DFT results

Q: What does r2SCANh give for RaBa2Cu2O5 (Cmcm)?
A: The r2SCANh band gap is 2.13 eV.